Q: What does HSE06 ΔSCF on r²SCAN+rVV10 geometries give for a surface N atom (bonded to N and 2 Si; 3.0 Å below the adsorbate-free surface's top heavy atom) beside reacted F2 (split into 2 × F (on Si)) on amorphous Si<sub>3</sub>N<sub>4</sub> bearing 4.3 NH<sub>2</sub> groups and 4.3 NH groups per square nanometer (surface coverage 0.86 nm⁻²) (remark: its lab check passed, but had no case like this; one small patch, and a learned potential made the glass; the surface is metastable, as it has a lower form; other products may be lower)?
A: The BE(N 1s) relative to E<sub>vac</sub> of the surface prior to adsorption (single-line experimental calibration) is 401.99 eV and the nitrogen 1s core-electron binding energy shift (ΔCEBE) from the same level in the substrate is 0.92 eV.

Task: estimate the PBEsol ΔSCF on r²SCAN+rVV10 geometries result for an N atom (bonded to 2 H and C, and to Hf of the surface; donating an H bond to O) of intact adsorbed aniline on clean (-111) face of HfO<sub>2</sub> in the monoclinic phase (surface coverage 0.76 nm⁻²) (remark: its lab check passed, but had no case like this).
Answer: BE(N 1s) relative to E<sub>vac</sub> of the surface prior to adsorption (single-line experimental calibration) 405.40 eV

Task: estimate the HSE06 ΔSCF on r²SCAN+rVV10 geometries result for an N atom (in C10H29N4Ta; bonded to C and Ta) of reacted Ta(NtBu)(NMe2)3 (turned into C10H29N4Ta (with H2 from the slab, on O)) on α-cristobalite SiO<sub>2</sub>(101) surface with 4.9 single silanol groups per nm² (surface coverage 0.61 nm⁻²) (remark: its lab check passed, but had no case like this; other products may be lower).
Answer: BE(N 1s) relative to E<sub>vac</sub> of the surface prior to adsorption (single-line experimental calibration) 402.92 eV